{"compound": "GaN (gallium nitride)", "system": "(Mn_Ga + v_N) complex, charge -1, spin 2, about C1 symmetry, nucleus: Mn with 3 N at 2.10 to 2.14 Å, part of the defect and with the most spin", "method": "HSE06 hybrid DFT", "remark": "may be spin-contaminated", "atomic spin population (Voronoi partitioning) [electrons]": 4.295, "s-orbital spin population in the atom's PAW sphere [electrons]": 0.030, "PAW-sphere p spin population of the atom [electrons]": 0.052, "integrated d spin density inside the atomic PAW sphere [electrons]": 4.074}
{"compound": "MgO (magnesium oxide)", "system": "(F_O + H_i) complex, charge +1, spin 1/2, about C3v symmetry, nucleus: F with 1 H at 1.98 Å and 3 Mg at 2.05 Å, part of the defect, 1.98 Å from the atom with the most spin", "method": "PBEsol on HSE06 geometries", "remark": "this charge is never the stable one", "atomic spin population (Voronoi partitioning) [electrons]": 0.054}
{"compound": "hexagonal La2O3", "space_group": "P-3m1", "system": "Ge on La's site next to Ge on La's site, charge +1, spin 1/2, about C1 symmetry, nucleus: La with 7 O at 2.34 to 2.76 Å, 3.44 Å from the atom with the most spin, mean of 2 alike", "method": "HSE06 hybrid DFT", "remark": "this charge is never the stable one", "atomic spin population (Voronoi partitioning) [electrons]": 0.002, "f-orbital spin population in the atom's PAW sphere [electrons]": 0.001}
{"compound": "Si (silicon)", "system": "(Au_Si + Li_i) complex, charge 0, spin 1, about C3v symmetry, nucleus: Si with 3 Si at 2.33 Å and 1 Au at 2.36 Å, 2.36 Å from the atom with the most spin", "method": "HSE06 hybrid DFT", "remark": "the ground state is unsure", "atomic spin population (Voronoi partitioning) [electrons]": 0.018, "s-orbital spin population in the atom's PAW sphere [electrons]": -0.004, "PAW-sphere p spin population of the atom [electrons]": -0.004, "integrated d spin density inside the atomic PAW sphere [electrons]": 0.008}
{"compound": "rutile SnO2", "space_group": "P42/mnm", "system": "F on O's site next to In on Sn's site, charge +1, spin 1/2, about Cs symmetry, nucleus: Sn with 6 O at 2.01 to 2.18 Å, 2.18 Å from the atom with the most spin", "method": "PBEsol on HSE06 geometries", "atomic spin population (Voronoi partitioning) [electrons]": -0.005}
{"compound": "GaP (gallium phosphide)", "system": "Pt_Ga, charge +1, spin 1, about Cs symmetry, nucleus: P with 4 Ga at 2.36 Å, 5.95 Å from the atom with the most spin, mean of 2 alike", "method": "PBEsol on HSE06 geometries", "remark": "the ground state is unsure", "atomic spin population (Voronoi partitioning) [electrons]": 0.029}
{"compound": "GaAs (gallium arsenide)", "system": "(N_As + H_i) complex, charge 0, spin 1/2, about C3v symmetry, nucleus: Ga with 1 H at 2.19 Å and 3 As at 2.43 Å, with the most spin", "method": "HSE06 hybrid DFT", "atomic spin population (Voronoi partitioning) [electrons]": 0.318, "s-orbital spin population in the atom's PAW sphere [electrons]": 0.081, "PAW-sphere p spin population of the atom [electrons]": 0.245, "integrated d spin density inside the atomic PAW sphere [electrons]": 0.003}
{"compound": "Ge (germanium)", "system": "C_i, at the measured lattice, charge +1, spin 1/2, about C2v symmetry, nucleus: Ge with 4 Ge at 2.43 to 2.45 Å, 7.04 Å from the atom with the most spin, mean of 4 alike", "method": "DD-PBE0 on HSE06 geometries", "atomic spin population (Voronoi partitioning) [electrons]": 0.004}
{"compound": "3C-silicon carbide", "space_group": "#216", "system": "(B_Si + B_Si) complex, 3C polytype, charge -1, spin 1/2, about Cs symmetry, nucleus: Si with 4 C at 1.88 to 1.90 Å, 4.92 Å from the atom with the most spin, mean of 2 alike", "method": "r²SCAN on HSE06 geometries", "atomic spin population (Voronoi partitioning) [electrons]": 0.010}
{"compound": "β-Si3N4", "space_group": "P63/m", "system": "interstitial Ir, charge +2, spin 1/2, about Ci symmetry, nucleus: Si with 4 N at 1.70 to 1.78 Å, 2.84 Å from the atom with the most spin, mean of 2 alike", "method": "DD-PBE0 on HSE06 geometries", "atomic spin population (Voronoi partitioning) [electrons]": -0.001}
{"compound": "InP (indium phosphide)", "system": "Au_In, charge +1, spin 3/2, about Td symmetry, nucleus: P with 4 In at 2.56 to 2.57 Å, 6.42 Å from the atom with the most spin, mean of 12 alike", "method": "PBEsol on HSE06 geometries", "remark": "the ground state is unsure; a mean over unlike nuclei or directions; not a gapped ground state in this method", "atomic spin population (Voronoi partitioning) [electrons]": 0.037}
{"compound": "AlN (aluminum nitride)", "system": "(Zr_Al + v_N) complex, charge -1, spin 1/2, about Cs symmetry, nucleus: N with 4 Al at 1.87 to 1.95 Å, 3.52 Å from the atom with the most spin, mean of 2 alike", "method": "r²SCAN on HSE06 geometries", "atomic spin population (Voronoi partitioning) [electrons]": 0.061}
{"compound": "monoclinic zirconia", "space_group": "#14", "system": "substitutional vanadium impurity at the Zr site, charge -2, spin 3/2, about C1 symmetry, nucleus: V with 6 O at 2.05 to 2.30 Å, part of the defect and with the most spin", "method": "HSE06 hybrid DFT", "atomic spin population (Voronoi partitioning) [electrons]": 2.689, "s-orbital spin population in the atom's PAW sphere [electrons]": 0.013, "PAW-sphere p spin population of the atom [electrons]": 0.014, "integrated d spin density inside the atomic PAW sphere [electrons]": 2.599}
{"compound": "tetragonal SrTiO3", "space_group": "I4/mcm", "system": "W on Ti's site, charge +1, spin 1/2, about C1 symmetry, nucleus: Ti with 6 O at 1.89 to 2.00 Å, 3.92 Å from the atom with the most spin", "method": "HSE06 hybrid DFT", "remark": "some of the distortion may be the host's own", "atomic spin population (Voronoi partitioning) [electrons]": 0.072, "s-orbital spin population in the atom's PAW sphere [electrons]": 0.001, "PAW-sphere p spin population of the atom [electrons]": 0.001, "integrated d spin density inside the atomic PAW sphere [electrons]": 0.071}
{"compound": "low quartz (silica)", "system": "(As_Si + S_O) complex, charge 0, spin 1/2, about C1 symmetry, nucleus: Si with 4 O at 1.61 to 1.62 Å, 3.96 Å from the atom with the most spin", "method": "DD-PBE0 on HSE06 geometries", "atomic spin population (Voronoi partitioning) [electrons]": 0.002}
{"compound": "cubic yttrium oxide", "system": "(F_O + Zr_Y) complex, charge -1, spin 1/2, on the Y site with 6 O at a mean 2.28 Å, about C1 symmetry, nucleus: Y with 5 O at 2.22 to 2.35 Å and 1 F at 2.31 Å, with the most spin", "method": "PBEsol on HSE06 geometries", "atomic spin population (Voronoi partitioning) [electrons]": 0.191}
{"compound": "ordered Hf0.5Zr0.5O2", "space_group": "#7", "system": "(La_Zr + Y_Zr) complex, polar orthorhombic phase, Hf and Zr in alternate (001) planes, charge -1, spin 1/2, about C1 symmetry, nucleus: Hf with 7 O at 2.03 to 2.26 Å, 2.06 Å from the atom with the most spin", "method": "PBEsol on HSE06 geometries", "remark": "this charge is never the stable one", "atomic spin population (Voronoi partitioning) [electrons]": -0.008}
{"compound": "HfO2 (hafnium oxide)", "space_group": "#29", "system": "(Sc_Hf + H_i) complex, charge -1, spin 1/2, about C1 symmetry, nucleus: Hf with 7 O at 2.05 to 2.30 Å and 1 H at 2.32 Å, 2.32 Å from the atom with the most spin", "method": "PBEsol on HSE06 geometries", "remark": "this charge is never the stable one; the electron may be partly the host's own", "atomic spin population (Voronoi partitioning) [electrons]": 0.098}
{"compound": "zircon-type hafnium silicate", "system": "Mn_Hf, charge +1, spin 2, about Cs symmetry, nucleus: Hf with 8 O at 2.06 to 2.38 Å, 3.9 Å from the atom with the most spin", "method": "HSE06 hybrid DFT", "remark": "the ground state is unsure", "atomic spin population (Voronoi partitioning) [electrons]": -0.009, "PAW-sphere p spin population of the atom [electrons]": -0.001, "integrated d spin density inside the atomic PAW sphere [electrons]": -0.009}
{"compound": "C (carbon)", "space_group": "#227", "system": "Fe_C, charge +1, spin 1/2, about D2d symmetry, nucleus: C with 4 C at 1.51 to 1.55 Å, 2.54 Å from the atom with the most spin, mean of 4 alike", "method": "r²SCAN on HSE06 geometries", "atomic spin population (Voronoi partitioning) [electrons]": 0.018}
{"compound": "theta-alumina", "space_group": "#12", "system": "(Hf_Al + Si_Al) complex, charge +1, spin 1/2, on the Al site with 4 O at a mean 1.77 Å and the Al site with 6 O at a mean 1.93 Å, about Cs symmetry, nucleus: Si with 4 O at 1.63 to 1.66 Å, part of the defect, 3.23 Å from the atom with the most spin", "method": "HSE06 hybrid DFT", "remark": "this charge is never the stable one", "atomic spin population (Voronoi partitioning) [electrons]": 0.002, "s-orbital spin population in the atom's PAW sphere [electrons]": 0.001}
{"compound": "h-boron nitride", "space_group": "#194", "system": "(C_B + C_B) complex, at the measured lattice, charge +1, spin 1/2, about C2v symmetry, nucleus: C with 3 N at 1.39 Å, part of the defect and with the most spin, mean of 2 alike", "method": "r²SCAN on HSE06 geometries", "atomic spin population (Voronoi partitioning) [electrons]": 0.335}
{"compound": "sinoite (disilicon dinitride oxide)", "system": "(F_O + N_O) complex, charge +1, spin 1/2, about Cs symmetry, nucleus: Si with 1 O at 1.62 Å and 3 N at 1.71 to 1.74 Å, 4.18 Å from the atom with the most spin, mean of 2 alike", "method": "PBEsol on HSE06 geometries", "atomic spin population (Voronoi partitioning) [electrons]": 0.003}
{"compound": "ZrSiO4", "space_group": "I41/amd", "system": "vacancy of O next to a vacancy of O, charge -3, spin 1/2, about C1 symmetry, nucleus: Si with 3 O at 1.70 to 1.73 Å, 2.75 Å from the atom with the most spin", "method": "r²SCAN on HSE06 geometries", "atomic spin population (Voronoi partitioning) [electrons]": 0.072}